Simulation summary

HfAsN (P4/nmm) | PET-MAD-S 1.6 (machine-learned potential) (remark: without LO-TO splitting) | highest-frequency Γ mode without LO–TO splitting: 667 cm-1
Pb3MgSe4 (P4/mmm, tetragonal) | HSE (remark: without LO-TO splitting) | highest-frequency Γ mode without LO–TO splitting: 224 cm-1
Zr2Sn2PtS10 (P-3m1, trigonal) | rVV10 (remark: without LO-TO splitting) | highest-frequency Γ mode without LO–TO splitting: 340 cm-1
pyrite-type MgO2, under uniaxial strain of -1.5% in the [001] direction | r²SCAN (remark: without LO-TO splitting) | highest-frequency Γ mode without LO–TO splitting: 913 cm-1